Simulation summary

r²SCAN predicts that HfIrAgSn in I-4m2, #119 has a volume of 18.0 Å3/atom.